rupture of the Si–N linkage upon OH⁻ attack on Si(NH₂)₃–NH₂ (a molecular model of silicon nitride) in aqueous media, 3 further explicit waters, etchant at 1 mol/L, associative path
functional: ωB97M-V/SMD//B3LYP-D4
remark: this method missed its lab check
Gibbs free energy of the reactant complex relative to the separated reactants at 25 °C: 31.0 kJ mol⁻¹
first transition-state free energy referenced to the reactants at infinite separation (silicon–oxygen bond formation, 25 °C): 70.4 kJ mol⁻¹
relative Gibbs energy of intermediate 1 (adduct, 25 °C, separated reactants = 0): 46.7 kJ mol⁻¹
Gibbs energy ΔG of transition state 2 (transfer of hydrogen) relative to the infinitely separated reactants at 25 °C: 47.4 kJ mol⁻¹
Gibbs free energy of the second intermediate (adduct) relative to the separated reactants at 25 °C: 29.7 kJ mol⁻¹
G_rel of the product complex (25 °C, reference: infinitely separated reactants): -34.7 kJ mol⁻¹

HF-mediated Si–N bond scission in aqueous solution at a Si(NH₂)-NH vertex of the Si₄(NH)₆ cage (silicon nitride cluster model, H on the other vertices), 3 further explicit waters, etchant at 1 mol/L, direct path with no adduct
functional: ωB97M-V/SMD//B3LYP-D4
remark: this method missed its lab check
Gibbs free energy of the reactant complex relative to the separated reactants at 25 °C: 5.0 kJ mol⁻¹
Gibbs free energy of the transition state (Si–F formation, Si–N cleavage) relative to the separated reactants at 25 °C: 9.5 kJ mol⁻¹
G_rel of the product complex (25 °C, reference: infinitely separated reactants): -106.6 kJ mol⁻¹

scission by aqueous HF₂⁻ of the Ge–N bond in a Ge(OH)₃-NHGe(OH)₃ cluster modeling the oxidized surface of germanium nitride, 3 further explicit waters, etchant at 1 mol/L, associative path
functional: ωB97M-V/C-PCM//B3LYP-D4
remark: this method missed its lab check
Gibbs free energy of the reactant complex relative to the separated reactants at 25 °C: 34.2 kJ mol⁻¹
relative Gibbs energy of intermediate 1 (adduct, 25 °C, separated reactants = 0): -7.5 kJ mol⁻¹
Gibbs energy ΔG of transition state 2 (transfer of hydrogen) relative to the infinitely separated reactants at 25 °C: 20.3 kJ mol⁻¹
Gibbs free energy of the second intermediate (adduct) relative to the separated reactants at 25 °C: -20.0 kJ mol⁻¹
G_rel of the 3rd TS (Ge-N bond-breaking step, T = 25 °C, zero at isolated reactants): 5.9 kJ mol⁻¹
G_rel of the product complex (25 °C, reference: infinitely separated reactants): -13.3 kJ mol⁻¹

Si(SiH₃)₃-SiH₃ + CH3CO3H reaction (aqueous Si-Si oxidation, cluster model of Si), 3 further explicit waters, etchant at 1 mol/L, one-step oxidation
functional: ωB97M-V/C-PCM//B3LYP-D4
remark: this method missed its lab check
Gibbs free energy of the reactant complex relative to the separated reactants at 25 °C: 33.6 kJ mol⁻¹
Gibbs energy of the transition state relative to the separated reactants (2 Si-O bonds form, Si-Si breaks, O-O breaks and 3 H transfers, 25 °C): 127.4 kJ/mol
G_rel of the product complex (25 °C, reference: infinitely separated reactants): -437.2 kJ mol⁻¹